Simulation summary

Compound & System & Theory & Mean Born effective charge of Ba [e] & Mean Born effective charge of Hf [e] & Mean Born effective charge of O [e] \\
\hline
polar orthorhombic (Pca21) HfO2 with Ba on 3.12% of the cation sites and compensating vacancies on 1.56% of the O sites & (001) film, in-plane biaxial strain -1%, a single quasi-random Hf31BaO63 configuration & r2SCAN+rVV10 & 2.88 & 5.19 & -2.60 \\